Computed values

Compound & Space group & Method & Result \\
\hline
orthorhombic Co1 Cs2 I4 & #62 & r2SCAN+U+rVV10 & average QTAIM atomic volume of Cs 41.5 Å³; average QTAIM atomic volume of Co 15.2 Å³; average QTAIM atomic volume of I 54.1 Å³ \\
Fe4B3 & Pnma & r²SCAN & average QTAIM atomic volume of Fe 9.2 Å³; average QTAIM atomic volume of B 7.8 Å³ \\
CaSc5Ga6 & C2/m & r²SCAN & average QTAIM atomic volume of Ca 13.4 Å³; average QTAIM atomic volume of Sc 12.5 Å³; average QTAIM atomic volume of Ga 26.0 Å³ \\
monoclinic Ba1 Co1 Ge1 & #12 & r²SCAN & average QTAIM atomic volume of Ba 29.2 Å³; average QTAIM atomic volume of Co 18.0 Å³; average QTAIM atomic volume of Ge 30.6 Å³ \\
trigonal Br6 K1 Ni1 Rh1 & #149 & r2SCAN+U+rVV10 & average QTAIM atomic volume of K 22.4 Å³; average QTAIM atomic volume of Ni 11.1 Å³; average QTAIM atomic volume of Rh 14.5 Å³; average QTAIM atomic volume of Br 34.6 Å³ \\
orthorhombic Al2 Au10 Ba1 & #69 & r²SCAN & average QTAIM atomic volume of Ba 23.3 Å³; average QTAIM atomic volume of Au 21.7 Å³; average QTAIM atomic volume of Al 6.0 Å³ \\
rhombohedral B2 Eu1 O6 Ti1 & #148 & r²SCAN & average QTAIM atomic volume of Eu 17.4 Å³; average QTAIM atomic volume of Ti 7.0 Å³; average QTAIM atomic volume of B 1.6 Å³; average QTAIM atomic volume of O 13.9 Å³ \\
HfNi2As & P63/mmc & r²SCAN & average QTAIM atomic volume of Hf 13.0 Å³; average QTAIM atomic volume of Ni 12.7 Å³; average QTAIM atomic volume of As 17.4 Å³ \\
hexagonal Ni7 Ti1 & #187 & r²SCAN & average QTAIM atomic volume of Ti 8.8 Å³; average QTAIM atomic volume of Ni 11.3 Å³ \\
trigonal I6 Rb1 Sb1 Sn1 & #149 & r2SCAN+rVV10 & average QTAIM atomic volume of Rb 30.4 Å³; average QTAIM atomic volume of Sn 25.3 Å³; average QTAIM atomic volume of Sb 23.3 Å³; average QTAIM atomic volume of I 54.2 Å³ \\
NbMoS4 & P-6m2 & r2SCAN+rVV10 & average QTAIM atomic volume of Nb 12.3 Å³; average QTAIM atomic volume of Mo 12.8 Å³; average QTAIM atomic volume of S 21.8 Å³ \\
tetragonal Al1 Fe1 Ga4 & #140 & r²SCAN & average QTAIM atomic volume of Fe 16.4 Å³; average QTAIM atomic volume of Ga 17.4 Å³; average QTAIM atomic volume of Al 8.8 Å³ \\
tetragonal Ga2 Po1 Se4 & #87 & r2SCAN+rVV10 & average QTAIM atomic volume of Ga 13.9 Å³; average QTAIM atomic volume of Po 34.6 Å³; average QTAIM atomic volume of Se 30.7 Å³ \\
orthorhombic Fe3 Pt2 & #43 & r²SCAN & average QTAIM atomic volume of Fe 10.6 Å³; average QTAIM atomic volume of Pt 18.6 Å³ \\
tetragonal Fe1 Si1 Sm1 & #129 & r²SCAN & average QTAIM atomic volume of Sm 20.7 Å³; average QTAIM atomic volume of Fe 13.5 Å³; average QTAIM atomic volume of Si 22.8 Å³ \\
monoclinic Mn1 N6 Na3 Np2 & #12 & r²SCAN & average QTAIM atomic volume of Na 8.5 Å³; average QTAIM atomic volume of Mn 9.9 Å³; average QTAIM atomic volume of Np 15.2 Å³; average QTAIM atomic volume of N 15.7 Å³ \\